When InAlPSb (P21/m) is calculated with r2SCAN+SOC, the ΔHf is -0.15 eV per atom. When Pd2NpSi2 (No. 139) is calculated with r2SCAN (remark: not the ground state), the ΔHf is -0.81 eV per atom. When Al2MgSe3S (No. 8) is calculated with PBEsol, the ΔHf is -0.99 eV per atom. We ran rev-vdW-DF2 on In2S5 (No. 12) and found that its ΔHf is -0.34 eV per atom. When Al4PAsSb2 (No. 8) is calculated with PBEsol, the ΔHf is -0.27 eV per atom. When ordered Mg0.5Hg0.5S (No. 8) is calculated with r2SCAN, the ΔHf is -0.92 eV per atom. When Co7Rh2Ir5 (No. 156) is calculated with MACE-MPA-0 (machine-learned potential), the ΔHf is 0.05 eV per atom. When ZnHf5 (No. 123) is calculated with r2SCAN+D3(BJ), the ΔHf is -0.05 eV per atom.